Calculated properties

| crystal | symmetry | functional | mean electron effective mass [m_e] |
|---|---|---|---|
| C₁₀H₈O₂ | P-1 | r²SCAN+rVV10 | 11.00 |
| La₃Cr₂AmV₂O₁₂ | P2 | r²SCAN+U | 42.00 |
| KIBr | C2/m | r²SCAN+rVV10 | 1.10 |
| KBiP₂S₆ | P2₁ | r²SCAN | 5.00 |
| Sr2Pb2HoCu3O8 | P4/mmm | r²SCAN | 0.94 |
| NaLiSiF₆ | P312 | r²SCAN | 0.62 |
| Ra₂PdO₃ | Immm | r²SCAN | 0.42 |
| Sr₂UN₃ | Fddd | r²SCAN | 0.88 |